Relaxed structures from a DFT study of Ti on Si's site at the Si core of the 90° Shockley partial in SiC (F-43m)

They can include metastable forms and reference structures, such as a clean host or a free molecule. Learned potentials proposed many of the starting structures, and made any amorphous part.

The defect in the dipole's cell (C288Si287Ti, charge +1, net moment 1 μB), relaxed in r2SCAN:
576
Lattice="15.0888 -15.1411 0.0158 16.9147 15.1411 -0.0209 0 0 12.3218" pbc="T T T"
C 15.706 -12.925 0.013
Si 17.449 -12.275 0.017
C 12.054 -10.419 0.012
C 17.391 -10.392 0.011
Si 13.835 -9.781 0.012
C 8.446 -7.879 0.019
C 13.825 -7.887 0.007
Si 15.609 -7.256 0.006
C 20.928 -5.377 0.005
Si 22.702 -4.784 0.021
Si 6.654 -4.636 0.013
C 22.754 -2.899 0.021
C 27.848 -2.92 0.007
C 6.645 -2.644 0.007
Si 2.886 -2.187 0.016
C 2.613 -0.301 0.035
Si 0.804 0.324 0.006
Ti 6.262 0.344 0.015
C 27.266 2.156 0.006
C 5.837 2.311 -0.004
Si 29.041 2.826 -0.004
C 12.833 4.726 -0.001
C 18.149 4.738 -0.002
C 23.547 4.686 0.029
Si 25.351 5.33 0.006
Si 14.61 5.359 -0.002
Si 19.951 5.364 0.003
C 9.339 7.239 -0.003
C 14.628 7.241 0.003
C 19.978 7.271 0.002
Si 11.104 7.849 0.017
Si 16.398 7.883 -0.002
Si 21.773 7.91 0.008
C 11.083 9.711 0.046
C 16.367 9.772 -0.004
C 21.771 9.838 -0.001
Si 12.83 10.352 0.004
Si 18.134 10.411 -0.006
C 18.041 12.302 -0.012
Si 14.473 12.906 -0.016
Si 23.54 2.758 0.065
Si 24.525 -2.324 0.169
C 25.056 -0.5 0.607
C 26.591 -0.495 1.317
C 13.051 -12.938 1.549
C 20.022 -10.354 1.543
C 11.134 -7.894 1.55
C 16.492 -7.884 1.546
C 21.773 -7.874 1.541
Si 12.933 -7.261 1.549
Si 23.546 -7.29 1.55
Si 18.261 -7.247 1.545
C 12.973 -5.359 1.546
C 18.294 -5.367 1.541
Si 9.391 -4.692 1.529
Si 14.778 -4.734 1.543
Si 20.068 -4.749 1.544
C 20.151 -2.866 1.536
C 9.461 -2.785 1.501
C 14.882 -2.842 1.54
Si 11.336 -2.184 1.525
Si 16.698 -2.207 1.533
C 22.169 -0.379 1.486
C 11.595 -0.297 1.506
C 16.923 -0.32 1.518
Si 13.421 0.326 1.518
Si 18.753 0.313 1.493
Si 30.172 0.31 1.514
Si 8.355 0.506 1.538
C 3.247 2.241 1.542
C 13.607 2.208 1.528
C 18.95 2.201 1.523
C 8.407 2.343 1.522
Si 15.402 2.844 1.53
Si 20.789 2.807 1.53
Si 4.96 2.921 1.54
Si 10.178 2.91 1.534
C 15.481 4.73 1.537
C 20.843 4.714 1.541
C 26.242 4.665 1.54
C 10.206 4.765 1.534
Si 6.685 5.417 1.52
Si 11.977 5.365 1.542
Si 17.267 5.368 1.537
C 17.291 7.26 1.539
Si 13.745 7.866 1.545
Si 19.075 7.897 1.54
C 13.716 9.744 1.547
C 19.054 9.796 1.535
Si 15.465 10.393 1.536
Si 20.837 10.447 1.538
C 15.376 12.279 1.524
Si 17.114 12.931 1.526
C 16.889 14.822 1.522
Si 14.81 -12.296 1.554
C 14.737 -10.407 1.551
Si 11.132 -9.81 1.554
Si 16.503 -9.769 1.552
Si 7.547 -7.228 1.559
C 23.544 -5.445 1.557
C 7.564 -5.282 1.551
Si 25.294 -4.839 1.624
C 3.852 -2.796 1.554
Si 21.926 -2.27 1.551
Si 26.968 -2.331 1.554
Si 5.637 -2.106 1.587
Si 3.464 0.362 1.562
Si 26.267 2.725 1.553
Si 22.652 5.332 1.567
C 11.984 7.23 1.553
C 22.671 7.261 1.55
C 25.266 -2.996 1.714
C 5.284 -0.247 1.676
C 24.38 2.108 1.656
Si 23.918 0.233 1.868
C 9.089 -0.302 3.016
C 19.54 -0.333 3.05
C 29.28 -0.338 3.014
Si 21.336 0.271 3.015
Si 27.401 0.263 2.964
C 15.71 -12.925 3.094
Si 17.454 -12.279 3.103
C 12.05 -10.427 3.091
C 17.391 -10.398 3.094
Si 13.833 -9.786 3.09
Si 19.141 -9.749 3.092
C 8.444 -7.883 3.097
C 13.826 -7.891 3.087
C 19.13 -7.881 3.087
Si 15.609 -7.258 3.086
Si 20.893 -7.265 3.083
Si 10.243 -7.245 3.091
C 15.65 -5.368 3.081
C 20.905 -5.411 3.084
C 10.27 -5.324 3.085
Si 22.671 -4.843 3.09
Si 12.09 -4.716 3.086
Si 17.435 -4.735 3.08
Si 6.658 -4.638 3.1
C 22.678 -3.017 3.087
C 27.852 -2.905 3.101
C 12.174 -2.811 3.089
C 17.537 -2.848 3.074
C 6.662 -2.661 3.103
Si 2.878 -2.187 3.091
Si 14.023 -2.201 3.08
Si 19.327 -2.221 3.073
Si 8.606 -2.14 3.055
C 2.622 -0.298 3.095
C 14.237 -0.313 3.073
Si 0.819 0.325 3.077
Si 10.839 0.348 3.083
Si 16.074 0.323 3.063
C 10.998 2.228 3.067
C 16.264 2.209 3.066
C 21.652 2.159 3.093
C 27.241 2.162 3.066
C 5.805 2.367 3.09
Si 18.074 2.841 3.066
Si 29.031 2.815 3.063
Si 12.775 2.85 3.074
Si 7.547 2.989 3.065
C 12.837 4.729 3.08
C 18.151 4.735 3.074
C 23.543 4.684 3.128
C 7.568 4.826 3.06
Si 25.35 5.326 3.087
Si 9.339 5.399 3.074
Si 14.612 5.36 3.079
Si 19.952 5.36 3.08
C 9.339 7.25 3.079
C 14.628 7.241 3.083
C 19.977 7.268 3.079
Si 11.108 7.845 3.1
Si 16.397 7.883 3.079
Si 21.773 7.908 3.087
C 11.093 9.697 3.127
C 16.366 9.771 3.075
C 21.77 9.835 3.078
Si 12.83 10.356 3.093
Si 18.131 10.41 3.074
C 18.037 12.3 3.065
Si 14.468 12.915 3.056
Si 6.002 0.519 3.226
Si 23.529 2.758 3.184
Si 24.359 -2.347 3.266
C 23.843 -0.512 3.73
Si 8.099 0.516 4.336
C 22.302 -0.5 4.401
C 26.734 -0.382 4.548
C 13.037 -12.941 4.626
Si 14.805 -12.302 4.633
C 14.733 -10.412 4.632
C 20.023 -10.354 4.642
Si 11.15 -9.789 4.632
Si 16.5 -9.772 4.633
C 11.144 -7.883 4.627
C 16.489 -7.887 4.628
C 21.775 -7.868 4.626
Si 12.939 -7.256 4.625
Si 18.258 -7.251 4.626
Si 23.547 -7.28 4.637
Si 7.545 -7.236 4.639
C 12.979 -5.358 4.619
C 18.29 -5.373 4.622
C 23.546 -5.427 4.642
C 7.555 -5.303 4.636
Si 20.062 -4.762 4.622
Si 9.374 -4.681 4.633
Si 14.781 -4.733 4.619
C 20.137 -2.889 4.617
C 3.816 -2.825 4.627
C 9.413 -2.752 4.638
C 14.888 -2.842 4.613
Si 21.908 -2.326 4.608
Si 26.962 -2.273 4.632
Si 11.304 -2.164 4.646
Si 16.699 -2.205 4.612
Si 5.582 -2.14 4.641
C 16.918 -0.318 4.602
Si 13.425 0.335 4.634
Si 18.73 0.317 4.592
Si 30.152 0.307 4.574
C 3.247 2.234 4.633
C 13.626 2.217 4.613
C 18.937 2.206 4.61
C 8.426 2.33 4.575
Si 15.414 2.846 4.611
Si 20.768 2.821 4.617
Si 26.336 2.805 4.638
Si 4.963 2.921 4.639
Si 10.187 2.907 4.605
C 15.487 4.733 4.617
C 20.834 4.722 4.625
C 26.277 4.71 4.622
C 10.21 4.768 4.609
Si 22.644 5.34 4.648
Si 6.688 5.419 4.609
Si 11.981 5.371 4.624
Si 17.271 5.366 4.616
C 11.987 7.234 4.636
C 17.289 7.256 4.618
C 22.664 7.26 4.631
Si 13.749 7.867 4.625
Si 19.07 7.888 4.62
C 13.72 9.74 4.626
C 19.042 9.783 4.614
Si 15.466 10.396 4.615
Si 20.819 10.425 4.617
C 15.375 12.286 4.603
Si 17.116 12.932 4.604
C 16.891 14.824 4.591
Si 25.304 -4.826 4.682
C 25.28 -2.975 4.738
C 5.171 -0.275 4.706
C 11.573 -0.276 4.674
Si 3.419 0.342 4.654
C 24.554 2.142 4.741
Si 24.987 0.258 4.953
C 7.812 -0.29 6.002
Si 21.509 0.262 6.043
Si 19.338 -2.217 6.147
Si 8.326 -2.149 6.109
C 14.291 -0.318 6.146
C 19.626 -0.335 6.094
C 29.361 -0.341 6.129
Si 16.089 0.323 6.141
Si 27.566 0.262 6.082
C 21.683 2.16 6.134
Si 7.578 2.95 6.123
C 7.573 4.801 6.137
Si 9.341 5.394 6.149
C 18.038 12.301 6.149
Si 14.475 12.907 6.144
C 15.707 -12.927 6.177
Si 17.452 -12.281 6.182
C 12.054 -10.421 6.173
C 17.392 -10.396 6.175
Si 13.835 -9.783 6.172
Si 19.142 -9.738 6.173
C 8.444 -7.884 6.179
C 13.827 -7.889 6.166
C 19.136 -7.866 6.168
Si 10.245 -7.251 6.167
Si 15.609 -7.255 6.166
Si 20.904 -7.245 6.166
C 15.65 -5.365 6.161
C 20.928 -5.375 6.167
C 10.28 -5.338 6.156
Si 22.702 -4.783 6.181
Si 6.605 -4.699 6.175
Si 12.099 -4.726 6.158
Si 17.436 -4.731 6.16
C 22.755 -2.898 6.182
C 27.849 -2.918 6.168
C 6.532 -2.806 6.173
C 12.204 -2.833 6.15
C 17.541 -2.842 6.153
Si 2.88 -2.193 6.178
Si 14.041 -2.202 6.153
C 2.624 -0.305 6.204
Si 0.811 0.323 6.171
Si 6.043 0.369 6.202
C 16.27 2.211 6.151
C 27.265 2.156 6.167
C 5.87 2.262 6.159
C 11.066 2.344 6.151
Si 18.074 2.844 6.15
Si 23.539 2.756 6.225
Si 29.041 2.825 6.157
Si 12.821 2.898 6.154
C 18.149 4.735 6.158
C 23.546 4.683 6.189
C 12.863 4.762 6.162
Si 25.35 5.328 6.166
Si 14.627 5.378 6.16
Si 19.947 5.356 6.164
C 9.34 7.245 6.157
C 14.637 7.254 6.164
C 19.967 7.255 6.163
Si 11.105 7.854 6.178
Si 16.402 7.889 6.159
Si 21.756 7.888 6.168
C 11.084 9.715 6.207
C 16.367 9.775 6.157
C 21.735 9.792 6.159
Si 12.831 10.355 6.165
Si 18.132 10.411 6.155
Si 24.525 -2.323 6.33
Si 10.909 0.499 6.279
C 25.056 -0.5 6.767
Si 8.809 0.517 7.334
C 26.59 -0.495 7.478
C 9.422 -2.737 7.616
C 22.167 -0.379 7.646
C 8.445 2.327 7.638
C 13.051 -12.938 7.71
Si 14.81 -12.296 7.715
C 14.736 -10.408 7.712
C 20.029 -10.368 7.702
Si 11.131 -9.812 7.714
Si 16.501 -9.769 7.712
C 11.135 -7.897 7.707
C 16.491 -7.883 7.707
C 21.774 -7.875 7.702
Si 12.935 -7.264 7.706
Si 23.546 -7.289 7.71
Si 7.547 -7.235 7.721
Si 18.26 -7.245 7.706
C 12.977 -5.364 7.699
C 18.293 -5.364 7.702
C 23.544 -5.443 7.718
C 7.558 -5.299 7.71
Si 9.377 -4.673 7.672
Si 14.78 -4.735 7.7
Si 20.068 -4.747 7.705
C 20.15 -2.864 7.697
C 3.834 -2.808 7.723
C 14.89 -2.842 7.695
Si 21.925 -2.269 7.712
Si 26.968 -2.33 7.715
Si 11.351 -2.165 7.673
Si 16.703 -2.204 7.691
Si 5.619 -2.147 7.733
C 11.756 -0.308 7.718
C 16.935 -0.317 7.675
Si 3.48 0.349 7.741
Si 13.504 0.325 7.702
Si 18.759 0.314 7.652
Si 30.173 0.31 7.675
C 3.261 2.232 7.705
C 13.641 2.216 7.694
C 18.953 2.202 7.685
Si 26.266 2.725 7.714
Si 15.421 2.85 7.695
Si 20.79 2.807 7.692
Si 4.981 2.904 7.689
Si 10.198 2.952 7.681
C 15.492 4.736 7.699
C 20.843 4.712 7.702
C 26.242 4.665 7.701
C 10.217 4.797 7.698
Si 22.652 5.329 7.728
Si 6.691 5.413 7.675
Si 11.988 5.383 7.702
Si 17.273 5.37 7.699
C 11.989 7.243 7.715
C 17.291 7.261 7.7
C 22.668 7.254 7.711
Si 13.75 7.873 7.706
Si 19.072 7.893 7.701
C 13.718 9.749 7.709
C 19.046 9.79 7.698
Si 15.467 10.396 7.698
Si 20.826 10.433 7.699
C 15.377 12.28 7.687
Si 17.115 12.931 7.688
C 16.889 14.821 7.684
Si 25.294 -4.837 7.785
C 5.354 -0.257 7.794
C 24.379 2.109 7.817
C 25.265 -2.995 7.875
Si 23.917 0.233 8.028
C 9.083 -0.271 9.047
Si 27.4 0.263 9.125
Si 19.142 -9.751 9.244
C 13.826 -7.892 9.247
C 19.13 -7.882 9.244
Si 15.609 -7.257 9.246
Si 20.893 -7.267 9.243
Si 10.244 -7.245 9.242
C 15.649 -5.367 9.241
C 20.904 -5.412 9.245
C 10.274 -5.322 9.224
Si 12.097 -4.723 9.235
Si 17.434 -4.733 9.241
C 22.677 -3.017 9.248
C 12.194 -2.827 9.228
C 17.537 -2.845 9.236
Si 14.042 -2.201 9.234
Si 19.327 -2.22 9.235
Si 8.613 -2.115 9.186
C 14.304 -0.316 9.25
C 19.541 -0.331 9.213
C 29.278 -0.338 9.174
Si 0.818 0.325 9.237
Si 10.879 0.341 9.21
Si 16.106 0.322 9.234
Si 21.337 0.271 9.177
C 11.006 2.234 9.214
C 16.275 2.21 9.235
C 27.241 2.162 9.227
C 5.833 2.335 9.245
Si 18.08 2.843 9.231
Si 29.03 2.815 9.224
Si 12.784 2.853 9.227
Si 7.574 2.962 9.18
C 12.842 4.732 9.239
C 18.154 4.737 9.237
C 7.574 4.809 9.209
Si 25.35 5.327 9.25
Si 9.339 5.404 9.232
Si 14.616 5.362 9.238
Si 19.954 5.361 9.242
C 14.63 7.243 9.244
C 9.337 7.254 9.243
C 19.979 7.268 9.241
Si 16.398 7.884 9.241
Si 21.774 7.908 9.246
C 16.366 9.771 9.238
C 21.772 9.835 9.239
Si 18.131 10.41 9.237
C 18.037 12.299 9.231
Si 14.468 12.915 9.218
C 15.712 -12.925 9.254
Si 17.457 -12.28 9.258
C 12.05 -10.427 9.252
C 17.391 -10.398 9.251
Si 13.832 -9.786 9.25
C 8.445 -7.882 9.26
Si 22.671 -4.843 9.252
Si 6.663 -4.64 9.254
C 27.851 -2.905 9.263
C 6.667 -2.67 9.252
Si 2.879 -2.191 9.258
C 2.623 -0.301 9.259
C 21.652 2.16 9.256
Si 23.529 2.758 9.346
C 23.543 4.684 9.29
Si 11.108 7.847 9.261
C 11.093 9.698 9.289
Si 12.83 10.357 9.255
Si 24.358 -2.347 9.427
Si 6.016 0.495 9.404
C 23.843 -0.512 9.891
Si 8.242 0.533 10.478
C 22.302 -0.5 10.563
C 26.733 -0.382 10.709
Si 30.15 0.307 10.734
C 8.422 2.354 10.72
Si 10.179 2.911 10.747
C 16.887 14.824 10.748
C 13.036 -12.941 10.786
Si 14.804 -12.3 10.792
C 14.733 -10.411 10.792
C 20.023 -10.354 10.789
Si 11.15 -9.787 10.792
Si 16.499 -9.771 10.791
C 11.144 -7.88 10.785
C 16.488 -7.886 10.787
C 21.776 -7.875 10.785
Si 12.939 -7.256 10.785
Si 18.257 -7.251 10.784
Si 23.546 -7.281 10.798
Si 7.548 -7.228 10.802
C 12.979 -5.36 10.778
C 18.288 -5.373 10.783
C 23.546 -5.428 10.805
C 7.567 -5.284 10.796
Si 20.062 -4.762 10.783
Si 25.303 -4.826 10.844
Si 9.393 -4.689 10.773
Si 14.781 -4.734 10.781
C 20.136 -2.889 10.779
C 3.834 -2.82 10.796
C 9.467 -2.779 10.751
C 14.89 -2.844 10.777
Si 21.908 -2.326 10.77
Si 26.962 -2.274 10.793
Si 11.343 -2.19 10.771
Si 16.702 -2.205 10.777
Si 5.608 -2.131 10.777
C 5.145 -0.304 10.795
C 11.61 -0.304 10.783
C 16.929 -0.318 10.777
Si 13.444 0.326 10.779
Si 18.736 0.317 10.761
Si 3.412 0.352 10.821
C 3.248 2.238 10.788
C 13.613 2.208 10.774
C 18.94 2.208 10.775
Si 15.408 2.844 10.773
Si 20.77 2.823 10.78
Si 26.336 2.805 10.799
Si 4.964 2.924 10.784
C 15.483 4.73 10.779
C 20.837 4.726 10.787
C 26.278 4.71 10.784
C 10.211 4.768 10.767
Si 22.646 5.345 10.811
Si 6.691 5.41 10.758
Si 11.978 5.367 10.78
Si 17.27 5.366 10.778
C 11.986 7.231 10.797
C 17.291 7.257 10.78
C 22.669 7.269 10.793
Si 13.747 7.864 10.785
Si 19.074 7.892 10.781
C 13.719 9.739 10.788
C 19.05 9.788 10.777
Si 15.466 10.395 10.777
Si 20.83 10.433 10.777
C 15.375 12.285 10.765
Si 17.115 12.933 10.766
C 25.28 -2.975 10.9
C 24.554 2.142 10.902
Si 24.987 0.259 11.115
C 8.814 -0.226 12.182
Si 21.51 0.262 12.207
Si 27.566 0.262 12.243
Si 19.142 -9.736 12.329
C 19.136 -7.865 12.326
Si 10.248 -7.251 12.328
Si 20.904 -7.247 12.324
C 15.648 -5.365 12.324
C 10.283 -5.34 12.315
Si 12.101 -4.729 12.32
Si 17.435 -4.733 12.322
C 12.204 -2.834 12.314
C 17.54 -2.844 12.318
Si 14.039 -2.207 12.316
Si 19.338 -2.218 12.31
Si 8.568 -2.136 12.279
C 14.268 -0.321 12.315
C 19.628 -0.336 12.26
C 29.361 -0.341 12.289
Si 16.078 0.32 12.308
Si 10.771 0.38 12.287
C 10.972 2.242 12.301
C 16.261 2.209 12.314
C 21.684 2.161 12.297
Si 12.767 2.849 12.311
Si 18.071 2.845 12.312
Si 7.57 2.957 12.282
C 7.571 4.802 12.3
Si 9.342 5.387 12.31
